Task: estimate the PBEsol ΔSCF on r2SCAN+rVV10 geometries result for a surface Ru atom (bonded to 6 Al and 4 Ru, and to C and O of the adsorbate; 0.1 Å above the adsorbate-free surface's top heavy atom) beside intact adsorbed HCOOH on bare RuAl(110) (coverage 1.00 per nm²) (remark: its lab check passed, but had no case like this; its calibration, in a metal, may not carry over; at best metastable, as a reacted form is lower).
Answer: core-level Ru 3d5/2 binding energy (from the Fermi level, calibrated to one measured line) 279.16 eV

Task: estimate the HISS result for gallium on the nitrogen site (Ga_N) in gallium nitride (net spin 1 μB at charge +3 and 2 μB at charge +2, in a metastable form at charge +2) (remark: one charge is never the lowest (negative U); one vibration describes it poorly; such values missed their lab check).
Answer: Huang Rhys factor (charge +3, from the geometry of charge +2) 39, effective phonon energy (charge +3, along the +3/+2 configuration coordinate) 22 meV, Huang Rhys factor (charge +2, from the geometry of charge +3) 93, effective phonon energy (charge +2, along the +3/+2 configuration coordinate) 16 meV and emission width at 0 K (electron capture at charge +3) 0.36 eV

Q: What does r2SCAN+rVV10 give for polar orthorhombic HfO2 containing Zr on 75% of the cation sites in a planar arrangement, adjacent cation planes normal to the b axis being filled in turn (stress-free, Zr24Hf8O64 cell, uniform polarization reversal with the polar and spacer layers swapping roles) (remark: this method missed its lab check; another path to the same state is lower; real films switch at far lower fields)?
A: The intrinsic coercive field from the path's steepest slope (forward) is 17.4 MV/cm and the intrinsic coercive field from the path's steepest slope (backward) is 17.3 MV/cm.

Q: What does DFT (r2SCAN) give for Cu occupying an Al site at the coincidence-site-lattice Σ5 (310)[001] symmetric tilt boundary in θ-CuAl2 (one antisite atom per 0.91 nm²) (remark: not checked against measurements)?
A: The segregation energy from a substitutional site in bulk CuAl2 (negative if bound) (most stable site) is -0.58 eV.

Q: What does DFT (r2SCAN) give for interstitial Ta in 4H-SiC (P63mc) (net spin 1 μB at charge 0 and 0 μB at charge -1) (remark: such barriers missed their lab check, and real ones can be far lower)?
A: The classical capture barrier from the configuration-coordinate curves (electron capture at charge 0) is 0.00 eV and the Marcus capture barrier (electron capture at charge 0) is 0.01 eV.

Task: estimate the DFT (r2SCAN) result for B2 CuPd (Pm-3m, no. 221) (remark: not checked against measurements).
Answer: ballistic conductance per area (across the (001) plane) 0.825 ×10¹⁵ S/m², ballistic conductance per area (across the (110) plane) 0.722 ×10¹⁵ S/m², ballistic conductance per area (across the (111) plane) 0.758 ×10¹⁵ S/m² and ballistic conductance per area (mean over all planes) 0.764 ×10¹⁵ S/m²

Task: estimate the r2SCAN on r2SCAN+rVV10 geometries result for a C atom (in C6H6N; bonded to H and 2 C; one of 5 alike) of the adsorbed product of the step OH* + aniline → NHPh* + H2O on hydroxyl-covered wurtzite-type ZnO(0001) bearing 5.6 bridge-bonded OH groups per square nanometer (coverage 0.92 per nm²) (remark: the slab has an unscreened polarization field; the product may have lower forms).
Answer: Bader charge of C (ground state) -0.05 e, Bader charge of C (with the core hole, counting its charge) -1.25 e, adsorbate's gain of Bader electrons with the core hole (which overstates the charge transfer) 0.16 and range of the initial-state C 1s shifts over the like atoms (highest less lowest) 0.41 eV

Q: What does scalar-relativistic CCSD(T) give for an isolated pair of neutral Re and Au atoms (lowest electronic state found, head-on collision, by centre-of-mass energy) (remark: not checked against measurements; lacks spin-orbit coupling, which matters here; less sure, as one determinant describes the pair poorly)?
A: The distance of closest approach (at 3 eV) is 1.958 Å and the distance of closest approach (at 10 eV) is 1.761 Å.

Task: estimate the HSE06 ΔSCF on r2SCAN+rVV10 geometries result for an F atom (bonded to Si of the surface) of reacted HF (split into F (on Si) and H (on N)) on clean (0001) surface of β-Si3N4 (coverage 0.67 per nm²) (remark: not checked against measurements; the surface is metastable, as it has a lower form; other products may be lower).
Answer: core-level F 1s binding-energy shift (relative to F bonded to H in gaseous HF) -2.78 eV

Q: What does transition-state theory on rev-vdW-DF2//r2SCAN+rVV10 give for the reaction Si2H6(g) → Si2H5* + H* (dissociative adsorption) at the two atoms of one dimer (bare Ge and bare Ge) on clean germanium-terminated silicon (001) surface, 2×1 (2.36 nm² cell) (remark: r2SCAN+rVV10 missed its lab check on barriers)?
A: The log10 of the rate constant of crossing the barrier in s⁻¹ (from the adsorbed state, 800 °C) is 9.3 and the log10 of the rate constant of crossing the barrier in s⁻¹ (from the adsorbed state, 1000 °C) is 9.7.

Task: estimate the DFT (r2SCAN) result for an O atom (bonded to 1 In and 2 Ga; 3.58 Å from the defect) at an O vacancy holding one H (charge +1; as H on metal; the missing O was bonded to 3 Ga; nearest metals Ga at 1.9 Å, Ga at 2.1 Å, Ga at 2.3 Å, In at 3.0 Å and Ga at 3.4 Å) in amorphous oxide of In and Ga in the atomic ratio 1:5 (remark: not checked against measurements; a learned potential made the glass; without the cell's charged background, about 0.2 eV higher per unit of positive charge; with the core hole its sign may differ).
Answer: initial-state O 1s binding-energy shift (relative to its element's mean in the defect-free film) 0.34 eV and initial-state O 1s binding-energy shift (relative to the same atom without the defect) -0.01 eV

Q: What does ωB97M-V//PBE0-D3(BJ) give for gaseous MoOF4 (10 Pa in 100 Pa of N2) (remark: not checked against measurements)?
A: The log10 of the equilibrium fraction of formula units that are monomers (100 °C) is 0.0, the log10 of the equilibrium fraction of formula units that are monomers (200 °C) is 0.0, the log10 of the equilibrium fraction of formula units that are monomers (300 °C) is 0.0 and the log10 of the equilibrium fraction of formula units that are monomers (400 °C) is 0.0.